DFT results

collision-limit rate theory on ωB97M-V//ωB97X-D3(BJ) gives the gas-phase ligand-exchange reaction NbF5 + AlCl3 → NbClF4 + AlCl2F (remark: not checked against measurements; no saddle was found, and the real rate may be far lower; the pair may be trapped as a complex) an upper bound on log10(reaction probability per collision) at 100 °C (high-pressure limit) of -0.4, an upper bound on log10(reaction probability per collision) at 200 °C (high-pressure limit) of -0.3, an upper bound on log10(reaction probability per collision) at 300 °C (high-pressure limit) of -0.2 and an upper bound on log10(reaction probability per collision) at 400 °C (high-pressure limit) of -0.2.
collision-limit rate theory on ωB97M-V//ωB97X-D3(BJ) predicts that the gas-phase reaction RhCl(CO)2 + CH3OH → Rh(CH3O)(CO)2 + HCl (remark: this method missed its lab check on rates; no saddle was found, and the real rate may be far lower) has an upper bound on log10(reaction probability per collision) at 100 °C (high-pressure limit) of -12.0, an upper bound on log10(reaction probability per collision) at 200 °C (high-pressure limit) of -9.6, an upper bound on log10(reaction probability per collision) at 300 °C (high-pressure limit) of -8.0 and an upper bound on log10(reaction probability per collision) at 400 °C (high-pressure limit) of -6.9.
collision-limit rate theory on ωB97M-V//ωB97X-D3(BJ) predicts that the protonolysis reaction PtCl2(CO)2 + HN(CH3)2 → Pt(N(CH3)2)Cl(CO)2 + HCl in the gas phase (remark: this method missed its lab check on rates; no saddle was found, and the real rate may be far lower) has an upper bound on log10(reaction probability per collision) at 100 °C (high-pressure limit) of -12.7, an upper bound on log10(reaction probability per collision) at 200 °C (high-pressure limit) of -10.3, an upper bound on log10(reaction probability per collision) at 300 °C (high-pressure limit) of -8.8 and an upper bound on log10(reaction probability per collision) at 400 °C (high-pressure limit) of -7.7.
collision-limit rate theory on ωB97M-V//ωB97X-D3(BJ) predicts that the gas-phase ligand exchange Ni(CH2CHCH2)Cp + AlI3 → NiCpI + Al(CH2CHCH2)I2 (remark: not checked against measurements; no saddle was found, and the real rate may be far lower; needs a change of spin, so may be far slower) has a log10 of an upper bound on the reaction probability per collision (100 °C, triplet path, high-pressure limit) of -2.2, a log10 of an upper bound on the reaction probability per collision (200 °C, triplet path, high-pressure limit) of -1.4, a log10 of an upper bound on the reaction probability per collision (300 °C, triplet path, high-pressure limit) of -1.0 and a log10 of an upper bound on the reaction probability per collision (400 °C, triplet path, high-pressure limit) of -0.7.
collision-limit rate theory on ωB97M-V//ωB97X-D3(BJ) gives the gas-phase reaction NbCl5 + HCOOH → Nb(HCOO)Cl4 + HCl (remark: this method missed its lab check on rates; no saddle was found, and the real rate may be far lower; a second search found a slower path, over a saddle) an upper bound on log10(reaction probability per collision) at 300 °C (high-pressure limit) of -0.1 and an upper bound on log10(reaction probability per collision) at 400 °C (high-pressure limit) of -0.1.
collision-limit rate theory on ωB97M-V//ωB97X-D3(BJ) gives the gas-phase reaction between SiH4 and atomic Br yielding SiH3 and HBr by abstraction (remark: no saddle was found, and the real rate may be far lower) an upper bound on log10(reaction probability per collision) at 100 °C (high-pressure limit) of -2.2, an upper bound on log10(reaction probability per collision) at 200 °C (high-pressure limit) of -1.3, an upper bound on log10(reaction probability per collision) at 300 °C (high-pressure limit) of -0.8 and an upper bound on log10(reaction probability per collision) at 400 °C (high-pressure limit) of -0.5.
collision-limit rate theory on ωB97M-V//ωB97X-D3(BJ) gives the gas-phase protolysis Pt(acac)2 + CH3OH → Pt(CH3O)(acac) + Hacac (Hacac: acetylacetone (enol), acac: acetylacetonate) (remark: this method missed its lab check on rates; no saddle was found, and the real rate may be far lower) an upper bound on log10(reaction probability per collision) at 100 °C (high-pressure limit) of -25.1, an upper bound on log10(reaction probability per collision) at 200 °C (high-pressure limit) of -19.2, an upper bound on log10(reaction probability per collision) at 300 °C (high-pressure limit) of -15.3 and an upper bound on log10(reaction probability per collision) at 400 °C (high-pressure limit) of -12.7.